First-principles data

Formula & Space group & Theory & Remark & Alloy formation enthalpy from the P-6m2 parent compounds LiO and NaO [meV/atom] \\
\hline
Li5NaO6 & #155 & optB88-vdW & doubtful: the cell and its end members may not have kept one structure & 54.88 \\
LiNa5O6 & #155 & MACE-MPA-0+D3(BJ) (machine-learned potential) & doubtful: the cell and its end members may not have kept one structure & 63.59 \\